Simulation summary

Crystal	Symmetry	Functional	Remark	Result
whewellite (CaC₂O₄·H₂O)	-	r2SCAN+rVV10	-	m*_h,b 2.7 m0; m_h* (18° from a) 9.6 m0; m_h at 18° to the (001) plane normal 30 m0
C₁₂H₁₂CdN₄O₅S	P1̄, triclinic	r2SCAN+rVV10 shifted to the HSE06 gap	-	n(0) 1.74; clamped-ion dielectric permittivity ε(∞) 3.02; refractive index n (λ = 589 nm) 1.78; birefringence in the long-wavelength limit 0.202; birefringence (λ = 589 nm) 0.236; Abbe value 22
ScZrPdZn	P4mm, tetragonal	r2SCAN	-	number of electrons in occupied 3d states per Zn atom 9.9; band center ε_3d − E_F of occupied Zn states -7.32 eV
TaNbZn	Cmme, orthorhombic	r2SCAN	-	shortest Zn–Zn distance 2.62 Å; shortest Nb–Nb distance 2.78 Å; shortest Ta–Ta distance 2.78 Å
V12Ga3Ge	Pmmm	r2SCAN	-	net magnetization 0.34 Bohr magnetons per atom
GeVF4	Pmn21	r2SCAN+U	-	N_V (300 K) 7.2e+20 per cm³; VB1–VB2 splitting in the spin channel of the VBM 0.00 eV; ΔE to VB top of opposite spin 2.33 eV
Sr2Pd3Ag	R-3m	r2SCAN	-	worst-axis ρ_0λ 20.9 ×10⁻¹⁶ Ω m²
NiMn₂O₈	P3̄, trigonal	r2SCAN+U+rVV10	-	magnetic moment at the Ni site 1.61 μB; magnetic moment at the Mn site 0.11 μB
Ba₂BiTaS₆	C2/m, monoclinic	r2SCAN+rVV10	-	splitting of the top two valence bands 0.16 eV
CaYMg₁₄	P6̄m2, hexagonal	r2SCAN	-	reflectivity at 450 nm 78 %; reflectivity at 550 nm 83 %; reflectivity at 633 nm 85 %; reflectivity at 650 nm 85 %
KY₂CuS₄	Cmcm, orthorhombic	r2SCAN shifted to the HSE06 gap	-	index of refraction for a-polarized light (589 nm) 2.50; refractive index along the b axis at 589 nm 2.42; c-axis refractive index at 589 nm 2.58
La₅Zr₃N₈	R3̄m, rhombohedral	r2SCAN	metallic, and in good metals electrons carry most of the heat	Pugh's ductility index (B/G) 1.71; longitudinal speed of sound 6.51 km/s; v_t 3.73 km/s; mean sound speed 4.14 km/s; θ_D 494 K; glass limit of κ_lat 1.2 W m⁻¹ K⁻¹
GdZnSbO	P4/nmm	r2SCAN	-	average on-site plus induced spin moment μ_s per Gd 7 μB
CaO₃	Aea2, orthorhombic	r2SCAN	-	Pugh's ductility index (B/G) 2.80; longitudinal speed of sound 6.28 km/s; v_t 3.09 km/s; mean sound speed 3.47 km/s; θ_D 451 K; glass limit of κ_lat 1.3 W m⁻¹ K⁻¹
W5MnIr6	Immm	r2SCAN	-	average Bader volume of W 13.1 Å³; average Bader volume of Mn 9.9 Å³; average Bader volume of Ir 16.9 Å³
Pt2NiAl	P4/mmm	r2SCAN	-	mean Bader charge on platinum atoms -1.19 e; mean Bader charge on nickel atoms 0.21 e; mean Bader charge on aluminum atoms 2.16 e